Simulation summary

We ran harmonic transition-state theory on r²SCAN+rVV10//rev-vdW-DF2 on the reaction HI* → H* + I* on Mo(110) precovered with 6.2 I per nm² (1.12 nm² cell) (remark: the same calculation in rev-vdW-DF2 missed its lab check on clean surfaces' barriers) and found that its log10 of the forward rate constant in s⁻¹ (200 °C) is 12.1, its log10 of the forward rate constant in s⁻¹ (300 °C) is 12.3, its log10 of the forward rate constant in s⁻¹ (400 °C) is 12.5 and its log10 of the backward rate constant in s⁻¹ (300 °C, per site at unit coverages) is -7.1.
When the elementary step AlH₃Cl* + * → AlH₂Cl* + H* on Ru(0001) is calculated with harmonic transition-state theory on r²SCAN+rVV10//rev-vdW-DF2 (remark: the same calculation in rev-vdW-DF2 missed its lab check on barriers), the log10 of the forward rate constant in s⁻¹ (200 °C) is 13.0, the log10 of the forward rate constant in s⁻¹ (300 °C) is 13.1, the log10 of the forward rate constant in s⁻¹ (400 °C) is 13.1 and the log10 of the backward rate constant in s⁻¹ (300 °C, per site at unit coverages) is 13.0.